Computed values

| crystal | space group | system | functional | density of states within about 0.2 eV of the Fermi energy [states/eV per atom] | energy relative to the unstrained structure [meV per atom] | tension-positive uniaxial stress [GPa] |
|---|---|---|---|---|---|---|
| tetragonal GeIn<sub>4</sub>S<sub>3</sub> | I4/mmm | +2% uniaxial strain parallel to [100] | DFT-r2SCAN | 0.246 | 2.029 | 1.544 |